Calculated properties

Within r2SCAN+rVV10, an α-In2Se3-type In2SeTe2 monolayer ordered Se-In-Te-In-Te upward (the polar form is the one with its fourfold metal below, uniform polarization reversal at fixed lattice, starting with the fourfold metal below and sixfold above, s is the path length over all atoms) (remark: not checked against measurements; rough, as the gap is nearly or fully closed) is found to have an out-of-plane offset of the central anion from the metals' mean height, positive upward, at s = 5.27 Å of -0.44 Å.